DFT results

α-Al2O3 [R-3c], Ga on Al's site next to interstitial H, net spin 1 μB at charge -2 and 0 μB at charge -3, in a metastable form at charge -3; DD-r2SCAN (remark: the pair isn't bound at some charges; such values missed their lab check); vertical excitation energy from the defect level to the CBM, initial charge state -3: 2.43 eV; Eem for hole capture at q = -3 (vertical, if radiative): 7.72 eV
Ru(10-10) with 6.5 Cl per nm² on its terrace, etch step *RuO3 + *Cl → RuO3Cl(g) (the Ru is an adatom, and takes Cl from the terrace), 0.92 nm² cell; transition-state theory on RPBE//r2SCAN+rVV10 (remark: not checked against measurements; a higher saddle may lie on the way; its electronic state is in doubt; r2SCAN+rVV10's magnetism here may be an artefact; the products lie above the transition state); base-10 logarithm of the rate constant over the barrier, in s⁻¹, at 25 °C: 2.9; base-10 logarithm of the rate constant over the barrier, in s⁻¹, at 250 °C: 6.7; base-10 logarithm of the rate constant over the barrier, in s⁻¹, at 600 °C: 8.7
α-cristobalite SiO2(101) surface with 4.9 single silanol groups per nm², O atom (in C10H10O3Sc; bonded to 2 O) of the adsorbed product of the step O-Sc(C5H5)2* + O3 → O-Sc(C5H5)(C5H5O3)* (earlier: ScCp3 binds at O-H and loses Cp as CpH), surface coverage 0.61 nm⁻²; PBEsol ΔSCF on r2SCAN+rVV10 geometries (remark: not checked against measurements; the product may have lower forms; less sure, as electrons probably drifted into a level that the hole pulls down); ΔBE O 1s (ref. O bonded to 2 O in gas-phase O3): -7.70 eV
amorphous In-Zn oxide (In:Zn = 1:2), O atom (bonded to 2 In and 2 Zn; 2.96 Å from the defect) at an O vacancy holding one H (charge -1; as H on metal; the missing O was bonded to 4 Zn; nearest metals Zn at 1.7 Å, Zn at 1.7 Å, Zn at 1.9 Å, Zn at 2.3 Å and Zn at 3.2 Å); r²SCAN (remark: such values missed their lab check; a learned potential made the glass; it may ionize in a larger cell; metals trap two of the electrons, and in HSE06 such forms are almost never as stable as charge +1); ¹⁷O quadrupole coupling constant (C_Q): -2.88 MHz; electric-field-gradient (EFG) asymmetry η: 0.24
amorphous In-Ga oxide (In:Ga = 1:5), Ga atom (bonded to 5 O; 3.05 Å from the defect) at an O vacancy holding one H (charge -1; as H on metal; the missing O was bonded to 3 Ga; nearest metals Ga at 1.6 Å, Ga at 1.8 Å, Ga at 2.5 Å, Ga at 3.4 Å and Ga at 3.6 Å); HSE06 on r2SCAN geometries (remark: such values missed their lab check; a learned potential made the glass; metals trap two of the electrons, and in HSE06 such forms are almost never as stable as charge +1; the sign means little, as η is near 1); ⁷¹Ga quadrupole coupling constant (C_Q): 12.6 MHz
Si0.5Ge0.5(100)-(2×1), with one H on each dimer atom, after adsorbing 2.4 HCl per nm², removal of one surface atom as SiCl3(g), 1.23 nm² cell; r2SCAN+rVV10 (remark: not checked against measurements; a rebuilt layer, which a real surface needn't reach; an upper bound; one random arrangement of the alloy); removal energy at the easiest site found, with any ligands taken from the surface: 3.00 eV
H_i close to the Si(001)–HfSiO4 boundary, interface 2 (lower (001) face of Si, against HfSiO4), 7.9 Å into the Si, coordinated by 2 Si in charge state +1 and by 1 Si in charge state -1; HSE06 (remark: one site in one model; a metastable level; this method missed its lab check; includes rebonding); defect level for the vertical transition from charge -1 to 0, measured from the silicon valence band edge: 0.30 eV; relaxation energy after the vertical transition from charge -1 to 0: 0.43 eV; ΔQ (0/-1): 5.2 amu^½ Å
Cd substituting for Al at the Σ5 (210)[001] symmetric tilt grain boundary in fcc Al, one Cd atom per 0.18 nm² of boundary, pulled along its normal at 0 K with the lateral lattice held, 32-site bicrystal 4.0 Å across at its narrowest with boundaries 15 Å apart, strain counted from the clean bicrystal's length, tension positive; r²SCAN; normal stress σ at a strain of 18%: 5.7 GPa
aqueous-phase oxidative attack of H2O2 on the Ge–Ge bond of a GeH2(GeH3)-GeH3 cluster representing germanium, extra explicit H2O: 4, etchant: 1 mol/L, mechanism: one-step oxidation; r2SCAN-D4/SMD//B3LYP-D4 (remark: this method missed its lab check; the change with temperature is unreliable; another saddle is lower in this method; ωB97M-V's barriers for Ge and SiGe are far above those from measured etch rates); base-10 logarithm of the per-bond Eyring rate in s⁻¹ at 80 °C and an etchant concentration of 1 mol L⁻¹: -7.8
a-In–Ga–Zn–O with cation ratio In:Ga:Zn = 2:1:2, Zn atom (bonded to 4 O; 3.48 Å from the defect) at interstitial H (charge -1; as H on metal; nearest metals Zn at 1.6 Å, In at 1.9 Å, Ga at 3.4 Å, Zn at 3.5 Å and Zn at 3.5 Å); r²SCAN (remark: not checked against measurements; a learned potential made the glass; usually not the lowest form at this charge; without the cell's charged background, about 0.2 eV higher per unit of positive charge; with the core hole its sign may differ); initial-state Zn 1s core-level binding energy shift relative to the Zn average in the defect-free film: 0.01 eV; ΔEB(Zn 1s, initial state) with respect to the same site in the defect-free cell: 0.08 eV
hafnon (hafnium(IV) silicate), N substituting for O (N_{O}), total spin moment of 0 μB in the +1 charge state and 1 μB in the 0 charge state; HISS (remark: one charge is never the lowest (negative U); the same atoms are lower as another defect; the spin is unsure; a lower electronic state was found; such values missed their lab check); relaxation energy in charge state +1, from the equilibrium geometry of charge state 0: 2.43 eV; relaxation energy in charge state 0, from the equilibrium geometry of charge state +1: 5.49 eV
hydroxylated rutile SnO2(110), with 4.7 terminal OH and 4.7 bridging OH per nm², ordered monolayer of the silanetriol C8H20O3Si (O-H* + R-Si(OH)3 → O-Si(OH)2R* + H2O, R = octyl), Γ = 3.11 molecules nm⁻², 2/cell; optB88-vdW on rev-vdW-DF2 geometries (remark: not checked against measurements; sensitive to the slab's thickness; the silanes aren't cross-linked); average reaction energy per adsorbate (uncoated surface and gas as reference, negative = favourable): -1.40 eV
ZB indium monophosphide, H–Si complex (H_{i}–Si_{In}), charge +1, spin 1/2, about C3v symmetry, nucleus: H with 1 P at 1.58 Å and 1 Si at 1.75 Å, part of the defect, 1.58 Å from the atom with the most spin; r2SCAN on HSE06 geometries (remark: this charge is never the stable one); ¹H isotropic hyperfine coupling constant: -76.7 MHz; ¹H anisotropic hyperfine constant b (A∥ = a + 2b): 26.3 MHz; Voronoi atomic spin population ρ: 0.147 electrons
fluorinated monoclinic HfO2(-111) surface (18.3 F/nm²), O atom (bonded to O and 3 Hf of the surface) of adsorbed atomic O, surface coverage 0.76 nm⁻²; r2SCAN ΔSCF on r2SCAN+rVV10 geometries (remark: not checked against measurements; the surface is metastable, as it has a lower form; a bond of the surface opens); initial-state part of BE(O 1s) − BE(1s of O bonded to 2 H in H2O gas): 4.70 eV
gas-phase ligand-exchange reaction RuH2(O)F2 + SiH4 → RuH3(O)F + SiH3F; ωB97X-D3(BJ) (remark: a species has a lower, rearranged form); ΔS of reaction at 1 bar and 298 K: 13.8 J/(mol K); zero-point energy correction to the reaction enthalpy: 3.6 kJ mol⁻¹
monoclinic zirconium(IV) oxide, Ta–Mg complex (Ta_{Zr}–Mg_{Zr}), charge 0, spin 1/2, about C1 symmetry, nucleus: Ta with 7 O at 1.87 to 2.29 Å, part of the defect, 4.26 Å from the atom with the most spin; HSE06 (remark: transition-metal guests' couplings missed their lab check; this charge is never the stable one; the PAW potential made test molecules' isotropic parts too large; the isotropic part lacks core polarization; in a test radical the isotropic part was over 25% off the all-electron value); ¹⁸¹Ta hyperfine matrix eigenvalue with the smallest absolute value: -0.20 MHz; intermediate-magnitude principal value of the ¹⁸¹Ta hyperfine coupling tensor: -0.26 MHz; ¹⁸¹Ta A-tensor principal component with the largest absolute value: -0.55 MHz
adsorbed SiH2I2 on the Si-terminated tetragonal-phase MoSi2(112) slab with a preadsorbed C6H6 coverage of 1.8 nm⁻², cell cross-section 1.65 nm^2; rev-vdW-DF2 (remark: this method missed its lab check on clean surfaces; the clean surface's cell may differ in width); adsorption energy relative to that on the clean surface (positive = destabilized): -0.06 eV
a-InGaZnO4, In atom (neighbours O at 2.11, 2.13, 2.17 and 2.23 Å; H at 1.79 Å; nearest metal Zn at 3.02 Å; 1.79 Å from the defect) at an O vacancy with one H 2.3 Å away (charge -1; as H on metal; the missing O was bonded to 3 In and 1 Ga; the metals nearest to the vacant site are In at 1.9 Å, In at 1.9 Å, Ga at 2.1 Å, In at 2.6 Å and Ga at 3.6 Å); HSE06 ΔSCF on r2SCAN geometries (remark: not checked against measurements; a learned potential made the glass; it may ionize in a larger cell; metals trap two of the electrons, and in HSE06 such forms are almost never as stable as charge +1; without the cell's charged background, about 0.2 eV higher per unit of positive charge); ΔBE(In 3d) relative to the In mean in the defect-free film: 0.22 eV
wurtzite aluminium nitride, Co substituting for Al (Co_{Al}), charge +2, defect conc. 1E20 cm-3, w/o free-carrier scattering; PBEsol (partly with r2SCAN force constants) + T-matrix and Boltzmann transport (remark: the same calculation in r2SCAN missed its lab check on dopants that give free carriers; the defect's scattering is probably a little low; from a small supercell, whose images affect the defect strongly); mean defect-induced phonon scattering rate at 2 THz: 0.43 ns⁻¹; mean defect-induced phonon scattering rate at 3 THz: 2.7 ns⁻¹; mean defect-induced phonon scattering rate at 4 THz: 13 ns⁻¹; mean defect-induced phonon scattering rate at 6 THz: 150 ns⁻¹; mean defect-induced phonon scattering rate at 8 THz: 110 ns⁻¹; mean defect-induced phonon scattering rate at 12 THz: 170 ns⁻¹
amorphous Ga-Zn-O with Ga:Zn = 1:2, Zn atom (bonded to 4 O; 2.59 Å from the defect) at interstitial H (charge -1; as H on metal; nearest metals Zn at 1.7 Å, Zn at 1.7 Å, Zn at 2.6 Å, Ga at 2.7 Å and Zn at 2.7 Å); HSE06 on r2SCAN geometries (remark: such values missed their lab check; a learned potential made the glass; usually not the lowest form at this charge; the sign means little, as η is near 1); ⁶⁷Zn quadrupole coupling constant (C_Q): -23.9 MHz
diffusion of the pair of substitutional Mg and a vacancy on Ni sites along the Σ5 (310)[001] symmetric tilt grain boundary in CsCl-type NiAl; RPBE (remark: not checked against measurements; a lower path may exist); migration barrier Em, [001] direction: 1.93 eV
conversion of Ir(acac)(CO)2 to IrH(acac)(PH2)(CO)2 by vapor-phase oxidative addition of PH3, acac: acetylacetonate; transition-state theory with Eckart tunneling on PBE0-D3(BJ)//ωB97X-D3(BJ) (remark: the same calculation in ωB97M-V missed its lab check on rates; may be far slower at low pressure); log₁₀ of the rate coefficient in cm³ molecule⁻¹ s⁻¹ at 100 °C in the high-pressure limit: -24.7; log₁₀ of the rate coefficient in cm³ molecule⁻¹ s⁻¹ at 200 °C in the high-pressure limit: -22.3; log₁₀ of the rate coefficient in cm³ molecule⁻¹ s⁻¹ at 300 °C in the high-pressure limit: -20.7; log₁₀ of the rate coefficient in cm³ molecule⁻¹ s⁻¹ at 400 °C in the high-pressure limit: -19.5
W(NtBu)2(NMe2)2 adsorbed on bare Cu2O(111), adsorbed without dissociation, 0.81/nm²; r2SCAN+rVV10 (remark: not checked against measurements); adsorption energy (negative if bound): -3.49 eV
decomposition of surface-bound SiH4 to surface-bound SiH3 and H on Si-terminated CoSi2(111) bearing a Cp precoverage of 2.7 per nm², cell cross-section 1.49 nm^2; rev-vdW-DF2 (remark: not checked against measurements; the search may have missed a lower arrangement of the layer); reaction energy with each species adsorbed separately: -0.68 eV
(001)-oriented polar orthorhombic Hf0.5Zr0.5O2 (space group Pca2_1) between short-circuited oxygen-terminated IrO2(100) electrodes, 8 cation planes thick, ordered alloy, rutile IrO2 strained to fit the film, abrupt single-domain model, polarization counted from cubic fluorite, with 1 O added for each outermost cation at its top interface, polarized toward the top interface, at the interface that the polarization points away from; r2SCAN+rVV10 (remark: not checked against measurements); number of contacts per unit area between film O and electrode Ir atoms: 7.6 per nm²; d_min(O_film–Ir_electrode): 1.84 Å; average O(film)–Ir(electrode) bond length: 1.91 Å; number of contacts per unit area between film Hf and electrode O atoms: 6.3 per nm²; d_min(Hf_film–O_electrode): 2.23 Å; average Hf(film)–O(electrode) bond length: 2.49 Å
Sc2O3 (amorphous), reaction Sc-O + HF → Sc-F + H-O of one molecule with one Sc-O bond, at one 2.18 Å bond picked for a low transition state, with the attacked Sc bonded to 7 O, and the leaving O to 4 Sc at angles of 98°, 104° and 143° to the bond, before the molecule comes; r2SCAN+rVV10 (remark: a learned potential made the glass); net Bader charge of the scandium atom under attack: 2.09 e; Bader effective charge of the departing O atom: -1.37 e
cleavage of the Sc-O bond in Sc(OH)2(H2O)-OSi(OH)3 (a model cluster for Sc silicate) by aqueous HF, 1 M etchant, 3 more waters treated explicitly, bond from the metal to the incoming group forms first; PBE0-D3(BJ)/SMD//B3LYP-D4 (remark: this method missed its lab check; the metal has fewer neighbors than in many solids, so may react far more easily than its film; the metal may hold too few waters; ωB97M-V's barriers on metals are below measured ones; forms with a further bridge, which can be much lower, were left out); Gibbs energy of activation at 25 °C taken as the largest increase from the reactants or any preceding minimum: 52.4 kJ mol⁻¹; base-10 logarithm of the per-bond Eyring rate in s⁻¹ at 25 °C and an etchant concentration of 1 mol L⁻¹: 3.6
uncovered (110) face of molybdenum, band of the bend of OH bonded to three Mo (the higher in wavenumber of 2 such; one mode per cell) at the reacting site after the step H2O → OH* + H* (H2O dissociates at a bond to H), supercell cross-section 1.1 nm²; PBEsol (remark: not checked against measurements; the product may have lower forms); IR intensity per cell with the field normal to the surface: 0.1 km/mol
reaction SiH3Cl* → SiH2Cl* + H* on Si-terminated PtSi(011) (axes b < a < c) precovered with 3.8 CH2CHCH2 per nm², cell cross-section 1.58 nm^2; harmonic transition-state theory on r2SCAN+rVV10//rev-vdW-DF2 (remark: the same calculation in rev-vdW-DF2 missed its lab check on clean surfaces' barriers); log10(k1/s⁻¹), forward step, T = 200 °C: 2.0; log10(k1/s⁻¹), forward step, T = 300 °C: 3.6; log10(k1/s⁻¹), forward step, T = 400 °C: 4.7; log10 kb (s⁻¹ per site, unit coverages) at 300 °C: 0.6; log10 of the probability of reaction per impinging gas molecule at 300 °C, provided the layer does not block it: -8.4
O-site N near the a-HfO2/a-InGa3Zn2O8 interface, 1.5 Å from interface 1 in a-InGa3Zn2O8, coordinated by 2 Ga and 1 Hf; TASK (remark: one site in one model; a metastable level in HSE06; the glass itself may hold the carrier; includes a wider rearrangement of the stack; not converged with the cell's size; the same calculation in HSE06 missed its lab check); (+1/0) charge transition level above the a-InGa3Zn2O8 VBM: 2.18 eV
orthorhombic titanium disilicide [Fddd], Y substituting for Ti (Y_{Ti}); RPBE on r2SCAN geometries (remark: not checked against measurements); defect formation energy of dissolved Y, chemical potentials fixed by bulk Y and bulk Ti: 2.03 eV
amorphous In-Ga-O with In:Ga = 2:1, O atom (neighbours Ga at 1.84 Å (which has 4 O), Ga at 1.86 Å (5 O), In at 2.05 Å (6 O); 3.53 Å from the defect) at an O vacancy with one H 4.3 Å away (charge -1; as H on metal; the missing O was bonded to 2 In and 1 Ga; the metals nearest to the vacant site are In at 1.8 Å, In at 2.0 Å, In at 2.2 Å, In at 2.3 Å and In at 3.8 Å); r²SCAN (remark: not checked against measurements; a learned potential made the glass; it may ionize in a larger cell; metals trap two of the electrons, and in HSE06 such forms are almost never as stable as charge +1; without the cell's charged background, about 0.2 eV higher per unit of positive charge; with the core hole its sign may differ); initial-state O 1s core-level binding energy shift relative to the O average in the defect-free film: -0.86 eV; ΔEB(O 1s, initial state) with respect to the same site in the defect-free cell: -0.48 eV